DFT results

## a-SiO<sub>2</sub> with an OH site density of 4.1 sites/nm², reaction O-H* + Ru(tmm)(CO)3 → O-Ru(CO)3(tmm·H)* (Ru(tmm)(CO)3 = tricarbonyl(trimethylenemethane)ruthenium) at a full inhibitor layer of 1,2,4-triazole (bound by triazole + OH* → C2H2N3* + H2O; 3.4 per nm²), 1.45 nm² surface unit cell, gas-phase pressure of 10 Pa
transition-state theory on optB88-vdW//r2SCAN+rVV10 results
remark: not checked against measurements; an unconfirmed saddle; one patch of a glass that a learned potential made; the product can fall back, so it assumes a further step that takes 1 s; the slab has a lower form; with estimated vibrations
log10 of the site-normalised net rate (s⁻¹) at 150 °C, parallel reactions not considered: -32.2
log10 of the site-normalised net rate (s⁻¹) at 250 °C, parallel reactions not considered: -28.8
log10 of the site-normalised net rate (s⁻¹) at 350 °C, parallel reactions not considered: -26.5